Calculated properties

HSE06 on r2SCAN+rVV10 geometries run on Zr-site-substituted SrZrO3 in the perovskite structure (4 Sn per 8 f.u.), SG P-1, 1 SQS cell, unstressed (remark: not checked against measurements) finished: computed band gap = 5.03 eV
r2SCAN ΔSCF on r2SCAN+rVV10 geometries run on bare Mo(110), Ti atom (bonded to 4 O, and to 2 Mo of the surface) of intact adsorbed Ti(OMe)4, coverage 0.89 per nm² (remark: not checked against measurements; less sure for a transition metal in a compound) finished: core-level Ti 2p3/2 binding-energy shift (relative to Ti bonded to 4 O in gaseous Ti(OMe)4, after adding the adsorbate-free surface's work function) = -3.44 eV, initial-state part of the Ti 2p3/2 shift (relative to Ti bonded to 4 O in gaseous Ti(OMe)4, after adding the adsorbate-free surface's work function) = 0.26 eV, final-state (screening) part of the Ti 2p3/2 shift (relative to Ti bonded to 4 O in gaseous Ti(OMe)4, after adding the adsorbate-free surface's work function) = -3.70 eV
r2SCAN meta-GGA run on amorphous indium-gallium oxide (2:1 In:Ga), O atom (bonded to 2 In and 2 Ga; 3.83 Å from the defect) at an O vacancy (charge +2; the missing O was bonded to 1 In and 2 Ga; nearest metals Ga at 2.1 Å, In at 2.2 Å, Ga at 2.6 Å, Ga at 2.8 Å and In at 3.6 Å) (remark: not checked against measurements; a learned potential made the glass; includes a lasting rearrangement of the glass; without the cell's charged background, about 0.2 eV higher per unit of positive charge; with the core hole its sign may differ) finished: O 1s XPS binding energy shift (initial-state approximation) referenced to the mean of all O sites in the defect-free film = 0.24 eV, initial-state oxygen 1s core-electron binding energy minus that of the same atom without the defect = 0.03 eV
G0W0@ωB97X-D3(BJ)//ωB97X-D3(BJ) run on gaseous Pd(OH), name: hydroxopalladium (remark: not checked against measurements) finished: electron binding energy of occupied level 7, numbered downward from the highest with degenerate levels taken together = 11.4 eV, electron binding energy of occupied level 8, numbered downward from the highest with degenerate levels taken together = 11.6 eV, electron binding energy of occupied level 9, numbered downward from the highest with degenerate levels taken together = 12.2 eV, electron binding energy of occupied level 10, numbered downward from the highest with degenerate levels taken together = 14.8 eV, electron binding energy of occupied level 11, numbered downward from the highest with degenerate levels taken together = 28.5 eV
ωB97M-V//ωB97X-D3(BJ) run on loss of OAc from Co(OAc)3 to give Co(OAc)2 in the gas phase (remark: not checked against measurements) finished: bond dissociation energy D_0 = 2.22 eV
r2SCAN ΔSCF run on amorphous In-Ga-Zn oxide (In:Ga:Zn = 1:1:4), O atom (neighbours Ga at 1.86 Å (which has 4 O), Zn at 1.93 Å (4 O), In at 2.13 Å (3 O); 2.64 Å from the defect) at an O vacancy (charge 0; the missing O was bonded to 1 In and 2 Zn; nearest metals Zn at 1.6 Å, Zn at 1.7 Å, In at 1.8 Å, Zn at 2.8 Å and In at 3.0 Å) (remark: not checked against measurements; a learned potential made the glass) finished: O 1s binding energy relative to the average for oxygen in the defect-free film = -0.42 eV
r2SCAN meta-GGA run on amorphous gallium-zinc oxide (1:1 Ga:Zn), Ga atom (with a share of the trapped electrons; neighbours O at 1.94, 1.94 and 1.96 Å; nearest metal Zn at 2.41 Å; 3.87 Å from the defect) at interstitial H (charge -1; as a hydroxyl; nearest metals Zn at 2.4 Å, Ga at 2.5 Å, Ga at 2.6 Å, Zn at 2.6 Å and Ga at 2.9 Å) (remark: a learned potential made the glass; metals trap two of the electrons) finished: sphere-projected s population difference for the same atom (defective minus defect-free) = 0.15
r2SCAN ΔSCF on r2SCAN+rVV10 geometries run on clean anatase TiO2(101), S atom (bonded to 2 H, and to Ti of the surface; donating 2 H bonds to O) of intact adsorbed H2S, adsorbed at a surface density of 0.86 × 10¹⁴ per cm² (remark: its lab check passed, but had no case like this) finished: S 2p3/2 binding energy (referenced to the vacuum level of the adsorbate-free surface, calibrated to one measured line) = 169.28 eV
r2SCAN meta-GGA run on ZB indium monophosphide, P-on-In antisite next to a P-on-In antisite, lowest-energy configuration for each charge state (remark: one charge would lose its carrier to a band) finished: transition level ε(0/2−) measured from the VBM = 1.04 eV, pressure coefficient of the (0/-2) transition level relative to the valence band maximum = 39 meV/GPa, pressure dependence of the (0/-2) level depth below EC, d(EC − ET)/dP = 47 meV/GPa
HSE06 on r2SCAN geometries run on AlP (F-43m), interstitial Zn at the P core of the 30° Shockley partial, Burgers vector 1/6⟨112⟩, line along ⟨110⟩, glide plane (111), core structure: glide set, with its core atoms paired along the line, one defect per 15.5 Å of line (remark: not checked against measurements) finished: stable q (core site, EF − EV = Eg/2) = 0.00 e, ground-state charge of the defect in bulk material away from the dislocation, EF at the middle of the band gap = 2 e, ε(+2/0) − E_VBM in the bulk = 1.78 eV
HISS run on diamond-cubic germanium, B substitutional next to a N substitutional, net spin moment: 0 μB for charge 0, 1 μB for charge -1 (remark: the pair isn't bound at some charges; from an extrapolated curve; such barriers missed their lab check, and real ones can be far lower) finished: classical hole capture barrier at charge -1 from the configuration coordinate diagram = 0.81 eV
r2SCAN meta-GGA run on amorphous In-Ga-Zn oxide (In:Ga:Zn = 4:1:1), O atom (bonded to 2 In and 1 Ga; 3.85 Å from the defect) at an O vacancy (charge +2; the missing O was bonded to 4 In; nearest metals In at 2.0 Å, In at 2.6 Å, In at 2.6 Å, In at 2.7 Å and In at 3.6 Å) (remark: such values missed their lab check; a learned potential made the glass; includes a lasting rearrangement of the glass) finished: NQCC C_Q for ¹⁷O = 5.97 MHz, asymmetry parameter η of the electric field gradient tensor = 0.44
transition-state theory on HSE06-D3(BJ)//r2SCAN+rVV10 run on otherwise clean AlN(10-10), reaction H* + H* → H2(g) (recombinative desorption) at two top atoms that face each other across a trough (Al-H and N-H), 1.23 nm² cell (remark: r2SCAN+rVV10 missed its lab check on barriers; the products lie above the transition state) finished: log10 of the rate coefficient for crossing the barrier, in s⁻¹, at 1100 °C = 8.8, log10 of the rate coefficient for crossing the barrier, in s⁻¹, at 1350 °C = 9.5, log10 of the rate coefficient for crossing the barrier, in s⁻¹, at 1600 °C = 10.0
r2SCAN molecular dynamics run on Si2N2O (disilicon dinitride oxide), struck O lattice atom, sinoite-type, a > b > c, coordinated by 2 Si, 200-atom cell, T = 0 K, initial velocity along [-0.18 0.26 1], 61° from a bond vector toward a neighbor, aimed to miss the N atom 2.5 Å ahead by 1.3 Å, one run at a recoil energy of 18.8 eV finished: recoil atom displacement after 27.48 fs = 2.65 Å, recoil atom displacement after 41.64 fs = 3.26 Å, recoil atom displacement after 63.57 fs = 3.18 Å, recoil atom displacement after 92.56 fs = 3.14 Å, recoil atom displacement after 139.1 fs = 2.57 Å, recoil atom displacement after 208.52 fs = 2.56 Å
HSE06 on r2SCAN geometries run on amorphous In-Zn oxide (In:Zn = 2:1), O atom (bonded to 1 In and 3 Zn; 2.75 Å from the defect) at interstitial H (charge +1; as a hydroxyl; nearest metals Zn at 2.3 Å, Zn at 2.4 Å, In at 2.7 Å, Zn at 2.9 Å and In at 2.9 Å) (remark: such values missed their lab check; a learned potential made the glass) finished: NQCC C_Q for ¹⁷O = 4.46 MHz
RPBE on r2SCAN geometries run on MoP (molybdenum monophosphide) (P-6m2), vacancy-mediated Ga diffusion, substitutional on the P site, paired with V_P (remark: not checked against measurements; activation energies built on it missed their lab check) finished: migration energy in the (001) plane = 1.81 eV, Em (3D), upper bound = 4.31 eV, E_saddle,max (solute hops) − E_min (solute–vacancy pair) = 1.47 eV
HSE06 hybrid DFT run on orthorhombic Hf0.5Zr0.5O2(100) on amorphous SiO2, Zr atom (bonded to 6 O at 2.08 to 2.23 Å and 1 Cl at 2.52 Å; bonded to the added Cl; 1.5 Å into the orthorhombic Hf0.5Zr0.5O2 from the interface) at an O vacancy with added Cl (charge -1; 0.1 Å into the amorphous SiO2 from the interface) in a stack (remark: one small model of the interface; the alloy is an ordered stand-in; includes a wider rearrangement of the stack; atoms move off their sites) finished: net charge on Zr from ground-state IAO population analysis = 1.57 e
HSE06-D3(BJ)//r2SCAN+rVV10 run on Si0.5Ge0.5(100)-(2×1), with one H on each dimer atom, etch step (*Si)2(*SiH)GeH → the surface without it + GeH2(g) (GeH2 leaving, with its neighbour's H), at the Ge that starts bonded to H at 1.54, Si at 2.40, Si at 2.41 and Si at 2.44 Å, whose 2.41 Å bond breaks, whose 2.40 Å bond breaks, whose 2.44 Å bond breaks, 1.22 nm² cell (remark: its k-points omit Γ, so the gap may be too wide; one random arrangement of the alloy; the saddle covers only part of the step) finished: computed thin-slab energy gap at the reaction saddle point, taking surface states into account = 2.05 eV
r2SCAN ΔSCF on HSE06 geometries run on HfO2/SiO2 on Si(001), O atom (bonded to 1 Si at 1.60 Å and 1 Hf at 2.04 Å with an angle of 124°; 2.7 Å from the defect's centre; 0.5 Å into the amorphous SiO2 from the SiO2/HfO2 interface nearest the channel's upper face) at interstitial O (charge -2; 3.1 Å into the amorphous SiO2 from the SiO2/HfO2 interface nearest the channel's upper face) in a stack (remark: atoms' shifts narrowly missed their lab check; one small model of the interface; includes a wider rearrangement of the stack; atoms move off their sites) finished: O 1s XPS chemical shift from the mean line inside the amorphous SiO2 on the top face of the channel in the defect-free stack = -2.00 eV
RPBE on rescaled rev-vdW-DF2 geometries run on O adsorbed on Rh(100), O coverage 1.7 atoms/nm², lowest-energy site (remark: the same calculation in rev-vdW-DF2 missed its lab check on pure metals) finished: adsorption energy Ead of oxygen with μ_O = E(H2O) − E(H2) (gas-phase molecules, Ead < 0 exothermic) = 0.65 eV
HSE06 hybrid DFT run on H_O substitution in amorphous HfO2 and amorphous SiO2 stacked between TiN(001) electrodes with 1.7 more O atoms per nm², 10.9 Å from the electrode's outer plane at interface 1 (with the amorphous HfO2) and 1.3 Å from the boundary between the oxides, in the amorphous HfO2, at a site bonded to 3 Hf, 8.6×10¹³ per cm² (remark: one site in one model; unstable Bader basins) finished: Bader charge transfer from defect to electrode, in electrons gained by the electrode = -0.42, net atomic charge of H from Bader analysis = -0.55 e
HSE06 on r2SCAN geometries run on an extra W atom in amorphous Zr2Al2O7, charge +6, Fermi level at mid-gap, mean over cells' lowest sites (remark: not checked against measurements; a learned potential made the glass) finished: solution energy relative to an isolated W atom = -6.44 eV
optB88-vdW//rev-vdW-DF2 run on the reaction Ti(CH3)Cl3* → TiCl3* + CH3* on Si-terminated C54-TiSi2(111) precovered with 8.8 CH3 per nm², 1.36 nm² cell (remark: the same calculation in rev-vdW-DF2 missed its lab check on clean surfaces' barriers; the surface itself rearranges; the layer rearranges into a higher form than its reference, and a lower one may exist; may include a further rebuilding of the surface; only an estimate, as no saddle converged) finished: transition-state energy referenced to the vapor-phase reactant = 1.88 eV
optB88-vdW//rev-vdW-DF2 run on MoF5* + Si* → MoF4* + SiF* step on Si-terminated Mo3Si(110) bearing a Si precoverage of 8.9 atoms per nm², 1.35 nm² surface supercell (remark: the same calculation in rev-vdW-DF2 missed its lab check on clean surfaces' barriers; the clean surface's value is doubtful; only an estimate, as no saddle converged) finished: transition-state destabilisation relative to the clean surface, both energies referenced to the gas (positive = less stable) = 0.98 eV